Calculated properties

compound & space group & system & functional & remark & result \\
\hline
CaIrFeGe2 & I-4m2 & - & PBEsol+DMFT & - & largest lasting moment of a d shell in the paramagnet 0.834 μB; largest instantaneous moment of a d shell 1.890 μB; mass enhancement of the quasiparticles 1.743 \\
VWO$_4$ & #31 & - & PBEsol+DMFT & - & largest lasting moment of a d shell in the paramagnet 1.433 μB; largest instantaneous moment of a d shell 1.982 μB; mass enhancement of the quasiparticles 2.777 \\
TaTiMoPd & #99 & +4.5% shear strain between [100] and [001] & PBEsol+DMFT & - & largest lasting moment of a d shell in the paramagnet 0.099 μB; largest instantaneous moment of a d shell 1.701 μB; mass enhancement of the quasiparticles 1.083 \\
Na$_2$NbVS$_4$ & #187 & - & PBEsol+DMFT & - & largest lasting moment of a d shell in the paramagnet 0.102 μB; largest instantaneous moment of a d shell 1.860 μB \\
BaNiO3 & P63mc & - & PBEsol+DMFT & - & largest lasting moment of a d shell in the paramagnet 0.000 μB; largest instantaneous moment of a d shell 1.181 μB \\
CoPt$_2$Ni$_9$ & #164 & +1% biaxial strain in the (0001) plane & PBEsol+DMFT & - & largest lasting moment of a d shell in the paramagnet 1.625 μB; largest instantaneous moment of a d shell 1.890 μB; mass enhancement of the quasiparticles 3.014 \\
Ti$_8$Ge & #139 & - & PBEsol+DMFT & - & largest lasting moment of a d shell in the paramagnet 0.191 μB; largest instantaneous moment of a d shell 1.680 μB; mass enhancement of the quasiparticles 1.229 \\
TaFeNi$_2$ & #123 & - & PBEsol+DMFT & - & largest lasting moment of a d shell in the paramagnet 0.627 μB; largest instantaneous moment of a d shell 1.812 μB; mass enhancement of the quasiparticles 1.657 \\
MnGa4 & Im-3m & +3% shear strain between [110] and [001] & PBEsol+DMFT & not the ground state & largest lasting moment of a d shell in the paramagnet 0.679 μB; largest instantaneous moment of a d shell 2.004 μB; mass enhancement of the quasiparticles 1.707 \\
Fe$_5$RhNi$_2$ & #139 & - & PBEsol+DMFT & - & largest lasting moment of a d shell in the paramagnet 1.867 μB; largest instantaneous moment of a d shell 2.406 μB \\
ZrFeSi & P4/nmm & - & PBEsol+DMFT & - & largest lasting moment of a d shell in the paramagnet 0.154 μB; largest instantaneous moment of a d shell 1.672 μB; mass enhancement of the quasiparticles 1.207 \\
β′-TaRu & - & - & PBEsol+DMFT & - & largest lasting moment of a d shell in the paramagnet 0.103 μB; largest instantaneous moment of a d shell 1.502 μB; mass enhancement of the quasiparticles 1.079 \\
RhNi$_2$Pt$_2$ & #12 & - & PBEsol+DMFT & - & largest lasting moment of a d shell in the paramagnet 0.301 μB; largest instantaneous moment of a d shell 1.269 μB; mass enhancement of the quasiparticles 1.546 \\
Sc$_2$TiZnN & #123 & - & PBEsol+DMFT & - & largest lasting moment of a d shell in the paramagnet 0.198 μB; largest instantaneous moment of a d shell 1.624 μB; mass enhancement of the quasiparticles 1.167 \\
HfTiF6 & Fm-3m & - & PBEsol+DMFT & - & largest lasting moment of a d shell in the paramagnet 1.971 μB; largest instantaneous moment of a d shell 1.998 μB \\
RhPdO$_2$ & #166 & - & PBEsol+DMFT & - & largest lasting moment of a d shell in the paramagnet 0.090 μB; largest instantaneous moment of a d shell 1.033 μB; mass enhancement of the quasiparticles 1.275 \\